cubic Ag in No. 225 / WC (remark: doubtful: it includes the strain energy of another functional's geometry) / energy relative to the hcp structure: -4.87 meV/atom
Pd in Fm-3m / r2SCAN (remark: doubtful) / energy relative to the hcp structure: -39.21 meV/atom
Al in Im-3m / EAM (force field) / energy relative to the hcp structure: 32.54 meV/atom
cubic Ti in No. 229 / GFN1-xTB (tight binding) / energy relative to the hcp structure: 132.3 meV/atom